compound & space group & system & functional & lattice thermal conductivity (κ_xx + κ_yy + κ_zz)/3 at 300 K in r2SCAN [W m⁻¹ K⁻¹] & minimum principal component of κ_ph(300 K) from the BTE at the r²SCAN level [W m⁻¹ K⁻¹] & ratio of maximum to minimum directional lattice thermal conductivity at 300 K from the Boltzmann transport equation with the r2SCAN functional & mean relative phonon linewidth at 300 K (r2SCAN) [%] & Wigner coherence term as a fraction of the total lattice thermal conductivity at 300 K (r2SCAN, Boltzmann transport) [%] \\
\hline
Fr1 O6 Ta1 U1 & P4_1 & temperature: 300 & Boltzmann equation in r2SCAN & 1.39 & 1.29 & 1.24 & 4.1 & 40 \\
Na2InReO6 & P21/c & temperature: 300 & Boltzmann equation in r2SCAN & 3.27 & 3.00 & 1.14 & 3.0 & 16 \\